Computed values

The reaction HfCl4 → HfCl3* + Cl* at a full inhibitor layer of (dimethylamino)trimethylsilane (bound by SiMe3(NMe2) → SiC4H12N* + CH3*; 0.9 per nm²) on bare amorphous Al2O3 (1.11 nm² cell) was studied in r2SCAN+rVV10 (remark: an unconfirmed saddle; one patch of a glass that a learned potential made), where its Bader charge of the reacting Al atom at the transition state equals 2.58 e, its Bader charge of the reacting O atom at the transition state equals -1.71 e, its Bader charge of the reacting Hf atom at the transition state equals 2.55 e and its Bader charge of the reacting Cl atom at the transition state equals -0.70 e.